Te3S [P3121] (temperature: 300, bands: hse06, carriers: electrons, doping: 19) was studied in phonons at Γ and the response to a field (r²SCAN+rVV10), where its total (electronic + ionic) dielectric constant passed to AMSET equals 23.7 and its effective polar-mode energy Epo equals 13 meV.
B4LiMg2 [R-3m] (spin-orbit: if heavy) was studied in linear response in r²SCAN, where its electron-phonon mass enhancement parameter λ equals 0.64.
Mo8O26Zr [P-1] (scheme: MBD-FI, parts: layers) was studied in HSE06+TS, where its E_exf (HSE06+TS) equals 40.1 meV Å⁻².
ordered Hf1.5Ti0.5Ni [Fd-3m] was studied in r²SCAN, where its energy relative to competing phases equals 44 meV atom⁻¹ and its density of states at the Fermi level equals 0.80 per eV per atom.
Fe4O11Sr4 [Cmmm] (double counting: following, bands: pbesol, kelvin: 600, wavelength: 633) was studied in PBEsol+DMFT at 600 K with no U on the anions, where its energy gap of the paramagnetic state in the DFT+DMFT calculation of optical properties equals 0.3 eV, its DMFT reflectance at 633 nm equals 20 %, its DMFT-calculated linear absorption coefficient for 633 nm light equals 14.8 per μm, its photon energy at which an insulator's DMFT absorption coefficient reaches 5 μm⁻¹ equals 0.7 eV and its solar absorptance αs of a 200 nm thick film (DMFT) equals 89 %.
Within r²SCAN, ZnAl2O4 spinel [Fd-3m] (temperature: 300) is found to have a c-axis κ_lat at 300 K from first-principles Boltzmann transport (r²SCAN) of 29.19 W/(m K). In the lab, ZnAl2O4 (Fd-3m) shows a thermal conductivity of 27.3 W/(m K) (ceramic, 97.0% dense, xenon flash).
Within G0W0 with spin-orbit coupling, P2Se6Zn2 [R-3] is found to have a computed band gap of 2.5 eV.
ordered Sb2Te0.5S2.5 [Pmn21] was studied in r²SCAN+D4, without spin-orbit coupling, averaged at 300 K, over all directions, where its direction-averaged hole mass equals 0.84 mₑ.
Within GGA-PBEsol, Hf2O [P-31m] is found to have a computed band gap of 0.0 eV.
Within r²SCAN, W2IrB2 [Pnnm] is found to have a magnetic moment per atom of 0.0 μB/atom.
Within r²SCAN, LaNiP2 [Pnma] is found to have a mass density of 5.77 g/cm³, an energy relative to competing phases of 77 meV atom⁻¹, a cohesive energy (E_coh) of 4.94 eV atom⁻¹ and a density of states at the Fermi level of 0.69 per eV per atom.
Within GGA-PBEsol, OsTa3 [P4/mmm] is found to have a magnetic moment per atom of 0.0 μB/atom.
Within r²SCAN, CoGa2Li4 [R-3m] (ISPIN = 1) is found to have a shear modulus G of 30.4 GPa and a Young modulus of 73.3 GPa.
cubic BSb was studied in r²SCAN with independent particles and G0W0's gap, at long wavelengths, where its static birefringence Δn (IPA) equals 0.000 and its n(0) (IPA) equals 3.14.
chalcopyrite CdSb2Sn was studied in r²SCAN+rVV10, where its cell volume per atom equals 34 Å³ per atom.
Within r²SCAN, CoMn9N12Zn2 (01-11) [P3m1] is found to have a surface energy σ of 1.2 J m⁻².
orthorhombic antiperovskite Ca3GeO [Pnma] was studied in r²SCAN (remark: without LO-TO splitting), where its highest optical phonon frequency at Γ equals 429 cm-1.
Within r²SCAN+rVV10, K2Mo2O8Zn [P-4] is found to have a B0 of 21 GPa.
Within r²SCAN, C6Cs2K4Pd3 [P31m] is found to have a B0 of 34 GPa.
GaPt2S2Sb [P21] (gap: G0W0, wavelength: 248, thickness: 500) was studied in r²SCAN with independent particles and G0W0's gap, where its spread of the absorption onset energy E_onset between polarisations equals 0.12 eV, its linear absorption coefficient at a wavelength of 248 nm equals 120.35 per μm, its theoretical maximum solar cell efficiency for a film 500 nm thick equals 7.6 % and its high-frequency dielectric constant ε∞ in the independent-particle approximation equals 17.02.
MoO4Si [Cc] was studied in r²SCAN+U, where its magnetic moment per atom equals 0.0 μB/atom.
Al2Li15N2 [P3m1] was studied in r²SCAN, where its Ep,mid/Ep,max of the three principal plasma energies equals 1, its planar-surface αs equals 8 %, its daylight transmittance at a film thickness of 10 nm equals 82 %, its plasmonic FOM (−Re ε/Im ε) at 800 nm equals 11.18, its power reflection coefficient at 800 nm equals 96 % and its absolute reflectance anisotropy between polarizations at 800 nm equals 1 points.
Within r²SCAN, the (100) surface of Rb2GaAlSn4 [P21] is found to have a vacuum work function of 2.5 eV.
Al4Zn [I4/m] (spin-orbit: if heavy) was studied in phonons alone in r²SCAN, at 300 K, where its phonon contribution to the electrical resistivity at 300 K equals 3.06 uOhm cm and its electron λ_mfp (300 K, r2SCAN, any SOC correction applied) equals 19.8 nm.
Ca3PbSe4 (110) [Pm-3m] was studied in r²SCAN+rVV10, where its surface energy σ equals 0.7 J m⁻².
As7Cs3 [Cmc21] was studied in HSE06, where its computed minimum direct band gap equals 2.15 eV and its computed energy gap including spin-orbit interaction equals 2.12 eV.
Within Meep, on r²SCAN, BaRe2O6 [Pbam] is found to have an ER of the wire-grid polarizer (WGP) at 193 nm of 8.7 dB and a wire-grid transmittance T at λ = 193 nm of 50 %.
Within r²SCAN, CuNi6O12 [I-4m2] is found to have a maximum local moment m_max of 0.46 μ_B, a spontaneous magnetization of 0.06 T and a spin polarization ratio at the Fermi energy (absolute value) of 96 %.
BiGaMnO5 [P-1] was studied in r²SCAN+U, where its cell volume per atom equals 12 Å³ per atom.
Within Meep, on r²SCAN+U with the gap of HSE06, Sn2TaMoO6 [Fm-3m] is found to have an ER of the wire-grid polarizer (WGP) at 365 nm of 13.1 dB and a wire-grid transmittance T at λ = 365 nm of 77 %.
brookite O2Ti [Pbca] (gap: HSE06, wavelength: 589, thickness: 500) was studied in r²SCAN with independent particles and HSE06's gap, where its spread of the absorption onset energy E_onset between polarisations equals 0.32 eV, its linear absorption coefficient at a wavelength of 589 nm equals 0.00 per μm, its theoretical maximum solar cell efficiency for a film 500 nm thick equals 0.0 %, its high-frequency dielectric constant ε∞ in the independent-particle approximation equals 5.59 and its Abbe value equals 18.8. In experiments on O2Ti (rutile, P42/mnm), the electronic permittivity is 7.37 (weighted mean over directions).
Within phonons at Γ and the response to a field (r²SCAN), Cu3La3Sb4 [I-43d] is found to have a total (electronic + ionic) dielectric constant passed to AMSET of 27.5 and an effective polar-mode energy Epo of 17 meV.